{"compound": "CaGa2Bi2", "space_group": "P63/mmc", "method": "r2SCAN+rVV10", "near-Fermi-level density of states (DOS, window half-width ≈ 0.2 eV) [states/eV per atom]": 0.038}
{"compound": "L12 TiAl3", "space_group": "Pm-3m", "system": "-1% uniaxial strain along [110]", "method": "revTPSS", "near-Fermi-level density of states (DOS, window half-width ≈ 0.2 eV) [states/eV per atom]": 0.578, "mean Fermi velocity ⟨vF⟩ [10⁵ m/s]": 5.207, "ΔE vs. the undeformed cell [meV/atom]": 1.194, "σ (uniaxial, tension positive) [GPa]": -2.162}